Simulation summary

1. the gas-phase reaction [AlH2(OtBu)]2 → 2 AlH2(OtBu): a collision-limit estimate on ωB97M(2)//PBE0-D3(BJ) (remark: not checked against measurements) log10 of an upper bound on the high-pressure rate constant in s⁻¹ at 200 °C -7.2, log10 of an upper bound on the high-pressure rate constant in s⁻¹ at 300 °C -2.3, log10 of an upper bound on the high-pressure rate constant in s⁻¹ at 400 °C 1.2
2. gas-phase reaction FeCpI(CO)2 → FeI(CO)2 + Cp: a collision-limit estimate on PBE0-D3(BJ) (remark: not checked against measurements; a ground state's spin is unsure) log10 of an upper bound on the high-pressure rate constant in s⁻¹ at 200 °C -7.7, log10 of an upper bound on the high-pressure rate constant in s⁻¹ at 300 °C -2.5, log10 of an upper bound on the high-pressure rate constant in s⁻¹ at 400 °C 1.1
3. gas-phase reaction HfF4(NCMe) → HfF4 + MeCN, NCMe: acetonitrile: a collision-limit estimate on PBE0-D3(BJ) (remark: not checked against measurements) log10 of an upper bound on the high-pressure rate constant in s⁻¹ at 200 °C 8.9, log10 of an upper bound on the high-pressure rate constant in s⁻¹ at 300 °C 10.3, log10 of an upper bound on the high-pressure rate constant in s⁻¹ at 400 °C 11.3
4. the gas-phase reaction MoO2F2 → MoOF2 + O: a collision-limit estimate on ωB97M-V//PBE0-D3(BJ) (remark: not checked against measurements) log10 of an upper bound on the high-pressure rate constant in s⁻¹ at 200 °C -47.1, log10 of an upper bound on the high-pressure rate constant in s⁻¹ at 300 °C -35.7, log10 of an upper bound on the high-pressure rate constant in s⁻¹ at 400 °C -27.7
5. gas-phase reaction B(iPr)3 → B(iPr)2 + iPr: a collision-limit estimate on ωB97M(2)//PBE0-D3(BJ) (remark: not checked against measurements) log10 of an upper bound on the high-pressure rate constant in s⁻¹ at 200 °C -23.6, log10 of an upper bound on the high-pressure rate constant in s⁻¹ at 300 °C -15.8, log10 of an upper bound on the high-pressure rate constant in s⁻¹ at 400 °C -10.3
6. the gas-phase reaction [AlCl2(OMe)]2 → 2 AlCl2(OMe): a collision-limit estimate on CCSD(T)//PBE0-D3(BJ) (remark: not checked against measurements) log10 of an upper bound on the high-pressure rate constant in s⁻¹ at 200 °C -11.5, log10 of an upper bound on the high-pressure rate constant in s⁻¹ at 300 °C -5.8, log10 of an upper bound on the high-pressure rate constant in s⁻¹ at 400 °C -1.9
7. the gas-phase reaction Ga(OtBu) → Ga + OtBu: a collision-limit estimate on ωB97M(2)//PBE0-D3(BJ) (remark: not checked against measurements) log10 of an upper bound on the high-pressure rate constant in s⁻¹ at 200 °C -29.3, log10 of an upper bound on the high-pressure rate constant in s⁻¹ at 300 °C -21.3, log10 of an upper bound on the high-pressure rate constant in s⁻¹ at 400 °C -15.7
8. gas-phase reaction Ti(C5Me5)(OiPr)3 → Ti(C5Me5)(OiPr)2 + OiPr: a collision-limit estimate on r2SCAN-D4//PBE0-D3(BJ) (remark: not checked against measurements) log10 of an upper bound on the high-pressure rate constant in s⁻¹ at 200 °C -20.6, log10 of an upper bound on the high-pressure rate constant in s⁻¹ at 300 °C -13.3, log10 of an upper bound on the high-pressure rate constant in s⁻¹ at 400 °C -8.2
9. the gas-phase reaction GeMe3(NiPr2) → GeMe3 + NiPr2: a collision-limit estimate on CCSD(T)//PBE0-D3(BJ) (remark: not checked against measurements) log10 of an upper bound on the high-pressure rate constant in s⁻¹ at 200 °C -14.1, log10 of an upper bound on the high-pressure rate constant in s⁻¹ at 300 °C -8.2, log10 of an upper bound on the high-pressure rate constant in s⁻¹ at 400 °C -4.0
10. gas-phase reaction AuMe3(CNMe) → AuMe3 + CNMe, CNMe: methyl isocyanide: a collision-limit estimate on CCSD(T)//PBE0-D3(BJ) (remark: not checked against measurements) log10 of an upper bound on the high-pressure rate constant in s⁻¹ at 200 °C 2.8, log10 of an upper bound on the high-pressure rate constant in s⁻¹ at 300 °C 5.4, log10 of an upper bound on the high-pressure rate constant in s⁻¹ at 400 °C 7.2
11. the gas-phase reaction ZnCl(NSi2H6) → ZnCl + NSi2H6, NSi2H6: disilylamido: a collision-limit estimate on ωB97M(2)//PBE0-D3(BJ) (remark: not checked against measurements) log10 of an upper bound on the high-pressure rate constant in s⁻¹ at 200 °C -23.9, log10 of an upper bound on the high-pressure rate constant in s⁻¹ at 300 °C -16.5, log10 of an upper bound on the high-pressure rate constant in s⁻¹ at 400 °C -11.2
12. gas-phase reaction HfCl4(py) → HfCl4 + pyridine, py: pyridine: a collision-limit estimate on r2SCAN-D4//PBE0-D3(BJ) (remark: not checked against measurements) log10 of an upper bound on the high-pressure rate constant in s⁻¹ at 200 °C 7.8, log10 of an upper bound on the high-pressure rate constant in s⁻¹ at 300 °C 9.6, log10 of an upper bound on the high-pressure rate constant in s⁻¹ at 400 °C 10.8
13. the gas-phase reaction ScCl3(NH3) → ScCl3 + NH3: a collision-limit estimate on ωB97M(2)//PBE0-D3(BJ) (remark: not checked against measurements) log10 of an upper bound on the high-pressure rate constant in s⁻¹ at 200 °C -0.3, log10 of an upper bound on the high-pressure rate constant in s⁻¹ at 300 °C 2.7, log10 of an upper bound on the high-pressure rate constant in s⁻¹ at 400 °C 4.8
14. gas-phase reaction [Ge(NMe2)2]2 → 2 Ge(NMe2)2: a collision-limit estimate on PBE0-D3(BJ) (remark: not checked against measurements) log10 of an upper bound on the high-pressure rate constant in s⁻¹ at 200 °C 11.2, log10 of an upper bound on the high-pressure rate constant in s⁻¹ at 300 °C 12.6
15. gas-phase reaction V(NtBu)(OiPr)3 → V(NtBu)(OiPr)2 + OiPr: a collision-limit estimate on PBE0-D3(BJ) (remark: not checked against measurements) log10 of an upper bound on the high-pressure rate constant in s⁻¹ at 200 °C -16.6, log10 of an upper bound on the high-pressure rate constant in s⁻¹ at 300 °C -10.0, log10 of an upper bound on the high-pressure rate constant in s⁻¹ at 400 °C -5.3
16. the gas-phase reaction SnMe3(vinyl) → SnMe3 + vinyl: a collision-limit estimate on CCSD(T)//PBE0-D3(BJ) (remark: not checked against measurements) log10 of an upper bound on the high-pressure rate constant in s⁻¹ at 200 °C -17.2, log10 of an upper bound on the high-pressure rate constant in s⁻¹ at 300 °C -10.9, log10 of an upper bound on the high-pressure rate constant in s⁻¹ at 400 °C -6.5